Calculations on the removal of one surface atom as H2O(g) on initially bare wurtzite ZnO(10-10), after adsorbing 3.0 HCl per nm² (1.34 nm² cell) with r2SCAN+rVV10 (remark: not checked against measurements; an upper bound) yield a minimum removal energy over the sites sampled, any ligands coming from the surface of 2.17 eV.
Calculations on an O atom (bonded to 2 Al at 1.73 to 1.74 Å with an angle of 138°; 4.9 Å from the defect's centre; 1.8 Å into the amorphous Al2O3 from the interface) at an O vacancy (charge +2; 2.8 Å into the amorphous In3GaZn2O8 from the interface) in a stack of amorphous Al2O3 on amorphous In3GaZn2O8 with r2SCAN ΔSCF on HSE06 geometries (remark: atoms' shifts narrowly missed their lab check; one small model of the interface; includes a wider rearrangement of the stack; atoms move off their sites; includes this model's interface dipole) yield an O 1s core-electron binding energy shift (ΔCEBE), zeroed at the interior average of the amorphous In₃GaZn₂O₈ film without the defect of 0.53 eV.
Calculations on the reactant complex of the gas-phase ligand exchange Cu(acac)2 + SiH2Cl2 → Cu(acac)Cl + SiH2ClOC(CH3)(CHC(CH3)(O)) (doublet; acac: acetylacetonate) with ωB97M-V//ωB97X-D3(BJ) (remark: not checked against measurements) yield a 298 K enthalpy referenced to the isolated reactants of -26.8 kJ/mol.
With RPBE, we obtain for interfacial Ag in the Cu(111)/Ta-TaN(0001) coincidence interface (Ta-terminated TaN, WC structure type) (one impurity atom per 0.66 nm², near-coincidence match of 4:3 surface cells, in-plane rotation 30°, misfit accommodated by straining TaN -0.6% and -0.6%) (remark: the same calculation in r2SCAN missed its lab check; an idealized interface, with no sites tried inside the TaN; the conductor would break within itself first) a ΔW_sep per solute atom (Rice-Wang), solute on the Cu fracture surface, negative for embrittlement of -0.42 eV.
Calculations on Ta(HN(CH3)2)(N(CH3)2)3N adsorbed on N-terminated ε-TaN(10-11) with r2SCAN+rVV10//rev-vdW-DF2 (remark: the same calculation in rev-vdW-DF2 missed its lab check) yield a ΔE_f [Ta(s), CH₄(g), NH₃(g), H₂(g) reference] of 2.20 eV.
Calculations on the vacancy-mediated Al self-diffusion jump in cubic AlRu [Pm3̄m, no. 221] (jump distance 2.98 Å, fractional displacement (1, 0, 0)) with PBEsol + a wind-force scattering model (remark: the same calculation in r2SCAN missed its lab check; not relaxed in its magnetic state; its sign is often wrong in transition metals) yield a K (= Z*_w·ρ, j ∥ jump direction, negative along the electron flow) of 103 uOhm cm.
With HSE06, we obtain for interstitial indium (Inᵢ) diffusion in 3C-CSi (path: the lowest for long-range travel, charge +3) (remark: not checked against measurements) a lowest principal value of the elastic dipole difference, saddle point minus orientation-averaged ground state (positive = expansive) of -8.9 eV, a middle eigenvalue of ΔP = P_saddle − ⟨P_ground state⟩, with ⟨ ⟩ the average over orientations (positive for lattice expansion) of -5.0 eV and a largest principal value of the saddle-point elastic dipole tensor relative to the orientationally averaged ground-state dipole tensor (positive for lattice expansion) of 22.7 eV.
Calculations on an ordered monolayer of the alcohol C8H18O (R-OH → RO* + H*, R = octyl, H* on a surface anion) on bare monoclinic HfO2(-111) (2.29 molecules per nm², 1 per cell) with rev-vdW-DF2 (remark: this kind of calculation missed its lab check; such changes were mostly too negative) yield a work function shift ΔΦ on coating (vacuum-level step, excluding band bending) of -0.82 eV.